Simulation summary

crystal	space group	case	theory	nearest-neighbour Ce–Si distance, charge state +1 [Å]	cerium displacement from the lattice site in the +1 charge state [Å]	nearest-neighbour Ce–Si distance, charge state 0 [Å]	cerium displacement from the lattice site in the 0 charge state [Å]	nearest-neighbour Ce–Si distance, charge state -1 [Å]	cerium displacement from the lattice site in the -1 charge state [Å]
diamond cubic Si	Fd-3m, No. 227	Ce substitutional	DFT-r2SCAN	2.73	1.15	2.77	1.09	2.76	1.09